1. trigonal Ba5NiO2 in P-3m1, no. 164: r2SCAN volume 34.1 Å³/atom
2. monoclinic CuZn3O3 in Cm, no. 8: r2SCAN density 6.19 g/cm³, energy above competing phases 56 meV/atom, cohesive energy 3.75 eV/atom, states at Fermi level 0.06 per eV per atom